First-principles data

LaRhAs [I41md] by phonons alone in r2SCAN, at 300 K → mean free path of conduction electrons at room temperature with the r2SCAN meta-GGA 2.8 nm
CsNa₂ [No. 74] by phonons alone in r2SCAN, at 300 K → mean free path of conduction electrons at room temperature with the r2SCAN meta-GGA 10.4 nm
Hf2Al3 [Fdd2] by phonons alone in r2SCAN, at 300 K → mean free path of conduction electrons at room temperature with the r2SCAN meta-GGA 6.4 nm
ScTaOs₂ [No. 225] by phonons alone in r2SCAN, at 300 K → mean free path of conduction electrons at room temperature with the r2SCAN meta-GGA 115.1 nm